Calculated properties

With r²SCAN, we obtain for barium tellurate [I4_1/a, No. 88] a calculated direct band gap of 3.42 eV and a bandgap calculated with spin–orbit coupling (SOC) of 3.42 eV.